Computed values

formula & space group & system & functional & calculated electronic band gap [eV] & lab value \\
\hline
intermetallic Ta2NbPd6Al3 & No. 65 & - & HISS+SOC & 0.00 & - \\
Cd4STe3 & No. 160 & - & PBEsol & 0.20 & - \\
intermetallic BaMgAg & No. 129 & - & PBEsol & 0.00 & - \\
Sn2SiC & No. 156 & +2% [0001] uniaxial strain, lateral dimensions fixed & HSE06 & 0.00 & - \\
Au2BrI & P-421m & +0.5% uniaxial strain along [110] & evGW0@r2SCAN & 2.59 & - \\
Na4Be4AsP3 & No. 107 & - & PBEsol & 1.42 & - \\
SiGe4C & P3m1 & - & HSEsol & 0.00 & - \\
B2NP & No. 115 & (001)-plane biaxial strain: +2% & B3LYP & 2.18 & - \\
La2Cu2SbP & P-6m2 & - & HSE06 & 0.00 & - \\
TiSi2C3 & No. 25 & - & HSE06 & 2.07 & - \\
gallium aluminum nitride (GaAlN2) & No. 122 & (100)-plane biaxial strain: +0.8% & optB88-vdW & 3.03 & - \\
indium aluminum arsenide (InAl3As4) & No. 25 & constrained to the InAl3P4 lattice & HISS & 2.05 & - \\
CsRbLi2Se2 & P4mm & on the lattice of CsRbLi2S2 & LDA & 2.17 & - \\
gallium aluminum phosphide (Ga3AlP4) & No. 115 & constrained to the Ga3AlAs4 lattice & HSE06 & 2.05 & - \\
CsSbO2 & C2/c & - & TPSS & 2.55 & - \\
β-lithium antimonide & - & - & HSE06 & 1.20 & band gap 1.25 eV (β) \\